ordered ZnGa$_{0.5}$In$_{1.5}$O$_{4}$ (#166), -1.2% equibiaxial strain in (0001)
functional: PET-OMat-S (machine-learned potential)
strain energy: 3.096 meV/atom
avg. in-plane stress (+ = tension): -3.349 GPa

Ga2AsBr (R3m), +0.5% biaxial strain in the (0001) plane
functional: DFT (LDA)
strain energy: 0.342 meV/atom
avg. in-plane stress (+ = tension): 0.407 GPa